First-principles data

| compound | case | theory | γ$_{surf}$ [J/m^2] |
|---|---|---|---|
| rocksalt tin selenide(110) | 8.4 Å film | revTPSS | 0.25 |